First-principles data

## TlAgTe (Pnma)
r²SCAN+rVV10 results
Tl-site Vzz: 3.11 ×10²¹ V/m²
electric field gradient asymmetry η at the thallium nucleus: 0.65
Ag-site Vzz: 4.92 ×10²¹ V/m²
electric field gradient asymmetry η at the silver nucleus: 0.22
Te-site Vzz: -7.96 ×10²¹ V/m²
electric field gradient asymmetry η at the tellurium nucleus: 0.08